| Crystal | Case | Functional | Remark | Ea relative to separately adsorbed reactants [eV] |
|---|---|---|---|---|
| surface step CHCHCHCHCHCH* + O* → CHCHCHCHCCH* + OH* on the (110) face of tungsten | - | optB88-vdW//rev-vdW-DF2 | the same calculation in rev-vdW-DF2 missed its lab check | 1.71 |
| surface step PtF2* + H* → PtF* + HF* on the (111) face of platinum | - | r²SCAN+rVV10//rev-vdW-DF2 | the same calculation in rev-vdW-DF2 missed its lab check; the path may rise further; only an estimate, as no saddle converged | 0.47 |
| the reaction CH3* + O* → CH2* + OH* on Rh(100) | - | optB88-vdW//rev-vdW-DF2 | the same calculation in rev-vdW-DF2 missed its lab check | 1.00 |
| the reaction MoF5* + H* → MoF4* + HF* on Si-terminated Mo5Si3(110) | - | r²SCAN+rVV10//rev-vdW-DF2 | the same calculation in rev-vdW-DF2 missed its lab check; a much lower path may exist | 2.60 |
| reaction MoO(acac)2(OH)* + H* → MoO(acac)2* + H2O* on Mo(111) | acac: acetylacetonate | r²SCAN+rVV10//rev-vdW-DF2 | the same calculation in rev-vdW-DF2 missed its lab check; close to its periodic image, so may depend on the cell's size; the barrier may be far too high, as the path may not begin at the reactant's lowest pose; only an estimate, as no saddle converged | 2.99 |
| reaction Ir(MeCp)(chd)* + H* → Ir(chd)* + MeCpH* on Ir(211) precovered with 5.5 H per nm² | 1.82 nm² cell, MeCpH: 1-methylcyclopentadiene, chd: 1,3-cyclohexadiene | rev-vdW-DF2 | this method missed its lab check on clean surfaces' barriers; an adsorbate's ring lies on the surface, and has nearly left its metal; the barrier may be too low, as DFT didn't follow the whole path; a lower path may have been missed | 0.64 |
| Al(CH3CH(CH2)CH3)2* + RuF5* → Al(CH3CH(CH2)CH3)2F* + RuF4* on the Al-terminated RuAl(100) surface | - | RPBE//rev-vdW-DF2 | a lower minimum lies just before the saddle; only an estimate, as no saddle converged | 0.22 |
| the reaction AlI2* + CuCl* → AlClI2* + Cu* on Al/Cu-terminated θ-CuAl2(101) | - | r²SCAN+rVV10//rev-vdW-DF2 | the same calculation in rev-vdW-DF2 missed its lab check; the saddle is only one stage's, and another may be higher; DFT didn't follow the whole path | 0.05 |
| surface step Al(CH3)2Cl2* + NiCl* → Al(CH3)Cl2* + Ni(CH3)Cl* on the aluminum-terminated (10-11) face of Ni2Al3 | - | rev-vdW-DF2 | this method missed its lab check; the saddle is only one stage's, and another may be higher; DFT didn't follow the whole path | 0.34 |
| reaction Co(CH3CH(CH2)CH3)(tmeda)Cl* + H* → Co(tmeda)Cl* + CH3CH(CH3)CH3* on Al/Co-terminated CoAl(110) | tmeda: tetramethylethylenediamine | RPBE//rev-vdW-DF2 | a bond is so stretched that an adsorbate may be little more than its pieces; may include the slab's own magnetism; the program warned about an electronic state; the barrier may be far too high, as the path may not begin at the reactant's lowest pose; the path may not begin at the reactant's pose | 0.87 |
| reaction Ni(tmeda)Cl2* + Al(N(CH3)2)2* → Ni(tmeda)Cl* + Al(N(CH3)2)2Cl* on Al-terminated NiAl(100) | tmeda: tetramethylethylenediamine | optB88-vdW//rev-vdW-DF2 | the same calculation in rev-vdW-DF2 missed its lab check; the barrier may be far too high, as the path may not begin at the reactant's lowest pose | 1.23 |
| surface reaction HfF4* + H* ⟶ HfF3* + HF* on the Hf/N-terminated HfN(100) slab | - | rev-vdW-DF2 | this method missed its lab check; a lower path, on which other bonds change too, may exist; freeing the products takes more than this barrier; a lower minimum lies just before the saddle; only an estimate, as no saddle converged; a reactant or product has no intact minimum | 2.67 |